{"formula": "ScZr4P5", "sg": "I4/mmm", "xc": "DFT-r2SCAN", "reflectivity at 450 nm [%]": 38, "reflectivity at 550 nm [%]": 36, "reflectivity at 633 nm [%]": 35, "reflectivity at 650 nm [%]": 35}
{"formula": "AgZnIn2", "sg": "Amm2", "xc": "DFT-r2SCAN", "reflectivity at 450 nm [%]": 84, "reflectivity at 550 nm [%]": 84, "reflectivity at 633 nm [%]": 84, "reflectivity at 650 nm [%]": 84}
{"formula": "Ni2S", "sg": "C2/c", "xc": "DFT-r2SCAN", "reflectivity at 450 nm [%]": 50, "reflectivity at 550 nm [%]": 55, "reflectivity at 633 nm [%]": 53, "reflectivity at 650 nm [%]": 52}
{"formula": "LaScW2C3", "sg": "Cm", "xc": "DFT-r2SCAN", "reflectivity at 450 nm [%]": 42, "reflectivity at 550 nm [%]": 42, "reflectivity at 633 nm [%]": 48, "reflectivity at 650 nm [%]": 49}
{"formula": "LaPtAl2", "sg": "Cmcm", "xc": "DFT-r2SCAN", "reflectivity at 450 nm [%]": 51, "reflectivity at 550 nm [%]": 57, "reflectivity at 633 nm [%]": 57, "reflectivity at 650 nm [%]": 57}
{"formula": "Sr2Ir2Ga2B", "sg": "C2/m", "xc": "DFT-r2SCAN", "reflectivity at 450 nm [%]": 43, "reflectivity at 550 nm [%]": 41, "reflectivity at 633 nm [%]": 42, "reflectivity at 650 nm [%]": 42}
{"formula": "ordered FeCoNiGa0.5Al0.5", "sg": "P-4m2", "xc": "DFT-r2SCAN", "reflectivity at 450 nm [%]": 60, "reflectivity at 550 nm [%]": 47, "reflectivity at 633 nm [%]": 54, "reflectivity at 650 nm [%]": 57}
{"formula": "Pr2Zn5Sn", "sg": "Cmcm", "xc": "DFT-r2SCAN", "reflectivity at 450 nm [%]": 53, "reflectivity at 550 nm [%]": 49, "reflectivity at 633 nm [%]": 50, "reflectivity at 650 nm [%]": 52}
{"formula": "Ru2Ir", "sg": "Pnma", "xc": "DFT-r2SCAN", "reflectivity at 450 nm [%]": 73, "reflectivity at 550 nm [%]": 69, "reflectivity at 633 nm [%]": 65, "reflectivity at 650 nm [%]": 64}
{"formula": "Rh7Al", "sg": "Fm-3m", "xc": "DFT-r2SCAN", "reflectivity at 450 nm [%]": 73, "reflectivity at 550 nm [%]": 79, "reflectivity at 633 nm [%]": 81, "reflectivity at 650 nm [%]": 81}
{"formula": "CaNiSn2", "sg": "P21/m", "xc": "DFT-r2SCAN", "reflectivity at 450 nm [%]": 43, "reflectivity at 550 nm [%]": 42, "reflectivity at 633 nm [%]": 46, "reflectivity at 650 nm [%]": 46}
{"formula": "BaAuGa", "sg": "P-6m2", "xc": "DFT-r2SCAN", "reflectivity at 450 nm [%]": 54, "reflectivity at 550 nm [%]": 57, "reflectivity at 633 nm [%]": 55, "reflectivity at 650 nm [%]": 57}
{"formula": "Ti5Ir6Cu", "sg": "Immm", "xc": "DFT-r2SCAN", "reflectivity at 450 nm [%]": 56, "reflectivity at 550 nm [%]": 55, "reflectivity at 633 nm [%]": 56, "reflectivity at 650 nm [%]": 56}
{"formula": "Y3Ni8In", "sg": "R3m", "xc": "DFT-r2SCAN", "reflectivity at 450 nm [%]": 50, "reflectivity at 550 nm [%]": 56, "reflectivity at 633 nm [%]": 59, "reflectivity at 650 nm [%]": 59}
{"formula": "ordered ScMgIn0.5Ga0.5", "sg": "P-6m2", "xc": "DFT-r2SCAN", "reflectivity at 450 nm [%]": 43, "reflectivity at 550 nm [%]": 42, "reflectivity at 633 nm [%]": 53, "reflectivity at 650 nm [%]": 55}
{"formula": "CeRh2Si", "sg": "Cmcm", "xc": "DFT-r2SCAN", "reflectivity at 450 nm [%]": 55, "reflectivity at 550 nm [%]": 54, "reflectivity at 633 nm [%]": 53, "reflectivity at 650 nm [%]": 53}
{"formula": "TaRuZn", "sg": "Cmcm", "xc": "DFT-r2SCAN", "reflectivity at 450 nm [%]": 49, "reflectivity at 550 nm [%]": 47, "reflectivity at 633 nm [%]": 46, "reflectivity at 650 nm [%]": 45}
{"formula": "CaLaY2S4", "sg": "P2/m", "xc": "DFT-r2SCAN", "reflectivity at 450 nm [%]": 11, "reflectivity at 550 nm [%]": 38, "reflectivity at 633 nm [%]": 61, "reflectivity at 650 nm [%]": 66}
{"formula": "ordered YTe0.25Se0.5S0.25", "sg": "P2/m", "xc": "DFT-r2SCAN", "reflectivity at 450 nm [%]": 22, "reflectivity at 550 nm [%]": 50, "reflectivity at 633 nm [%]": 61, "reflectivity at 650 nm [%]": 63}
{"formula": "Ru2ZrSi", "sg": "Cmcm", "xc": "DFT-r2SCAN", "reflectivity at 450 nm [%]": 53, "reflectivity at 550 nm [%]": 53, "reflectivity at 633 nm [%]": 55, "reflectivity at 650 nm [%]": 55}
{"formula": "ScHfNi2Ga4", "sg": "Amm2", "xc": "DFT-r2SCAN", "reflectivity at 450 nm [%]": 46, "reflectivity at 550 nm [%]": 49, "reflectivity at 633 nm [%]": 54, "reflectivity at 650 nm [%]": 55}
{"formula": "AgBi2SbTe4", "sg": "P2/m", "xc": "r2SCAN+rVV10", "reflectivity at 450 nm [%]": 77, "reflectivity at 550 nm [%]": 74, "reflectivity at 633 nm [%]": 72, "reflectivity at 650 nm [%]": 71}
{"formula": "Zr4C2AsS", "sg": "P-6m2", "xc": "DFT-r2SCAN", "reflectivity at 450 nm [%]": 42, "reflectivity at 550 nm [%]": 38, "reflectivity at 633 nm [%]": 46, "reflectivity at 650 nm [%]": 48}
{"formula": "Ga4Al2Sn", "sg": "P-1", "xc": "DFT-r2SCAN", "reflectivity at 450 nm [%]": 89, "reflectivity at 550 nm [%]": 88, "reflectivity at 633 nm [%]": 88, "reflectivity at 650 nm [%]": 88}